Calculated properties

* Rh8SrY3 in R3m: r²SCAN Im ε_inter at ħω = 3 eV 15, Im ε_inter at ħω = 5 eV 7.3
* AsBiHfZr in P63mc: r²SCAN Im ε_inter at ħω = 3 eV 20, Im ε_inter at ħω = 5 eV 9.2
* PtSn2Y in Cmcm: r²SCAN Im ε_inter at ħω = 3 eV 15, Im ε_inter at ħω = 5 eV 7.6
* Ag5Pd6S in Immm: r²SCAN Im ε_inter at ħω = 0.5 eV 74, Im ε_inter at ħω = 0.75 eV 57, Im ε_inter at ħω = 1 eV 39, Im ε_inter at ħω = 1.25 eV 30, Im ε_inter at ħω = 1.5 eV 25, Im ε_inter at ħω = 2 eV 17
* Sc3Ir2Ag in P4/mmm: r²SCAN Im ε_inter at ħω = 3 eV 8.1, Im ε_inter at ħω = 5 eV 13
* Au4IrY5 in P4/mmm: r²SCAN Im ε_inter at ħω = 3 eV 7.3, Im ε_inter at ħω = 5 eV 8.3
* PdSi3Sr2Zn4 in P-4m2: r²SCAN Im ε_inter at ħω = 3 eV 17, Im ε_inter at ħω = 5 eV 7.4
* Sc3Se4 in R-3m: r2SCAN+rVV10 Im ε_inter at ħω = 0.5 eV 0.48, Im ε_inter at ħω = 0.75 eV 11, Im ε_inter at ħω = 1 eV 12, Im ε_inter at ħω = 1.25 eV 3.0, Im ε_inter at ħω = 1.5 eV 0.99, Im ε_inter at ħω = 2 eV 1.9
* Pd6ScZr in P4/mmm: r²SCAN Im ε_inter at ħω = 3 eV 17, Im ε_inter at ħω = 5 eV 8.0
* GaRu5Ti6 in Immm: r²SCAN Im ε_inter at ħω = 0.5 eV 23, Im ε_inter at ħω = 0.75 eV 35, Im ε_inter at ħω = 1 eV 34, Im ε_inter at ħω = 1.25 eV 35, Im ε_inter at ħω = 1.5 eV 34, Im ε_inter at ħω = 2 eV 29
* pentacopper silicide in Cm: r²SCAN Im ε_inter at ħω = 3 eV 10, Im ε_inter at ħω = 5 eV 6.8
* AlRh3Sc2 in P4/mmm: r²SCAN Im ε_inter at ħω = 0.5 eV 109, Im ε_inter at ħω = 0.75 eV 57, Im ε_inter at ħω = 1 eV 39, Im ε_inter at ħω = 1.25 eV 24, Im ε_inter at ħω = 1.5 eV 20, Im ε_inter at ħω = 2 eV 14
* FeSc2Ta in P4mm: r²SCAN Im ε_inter at ħω = 0.5 eV 48, Im ε_inter at ħω = 0.75 eV 47, Im ε_inter at ħω = 1 eV 46, Im ε_inter at ħω = 1.25 eV 32, Im ε_inter at ħω = 1.5 eV 29, Im ε_inter at ħω = 2 eV 16
* BaCaCuSi3 in Fmmm: r²SCAN Im ε_inter at ħω = 0.5 eV 21, Im ε_inter at ħω = 0.75 eV 20, Im ε_inter at ħω = 1 eV 11, Im ε_inter at ħω = 1.25 eV 9.4, Im ε_inter at ħω = 1.5 eV 11, Im ε_inter at ħω = 2 eV 10
* Cu2Pd4Zn3 in P-3m1: r²SCAN Im ε_inter at ħω = 3 eV 7.9, Im ε_inter at ħω = 5 eV 5.2
* A7 elemental antimony: r2SCAN+rVV10 Im ε_inter at ħω = 0.5 eV 83, Im ε_inter at ħω = 0.75 eV 74, Im ε_inter at ħω = 1 eV 68, Im ε_inter at ħω = 1.25 eV 62, Im ε_inter at ħω = 1.5 eV 55, Im ε_inter at ħω = 2 eV 47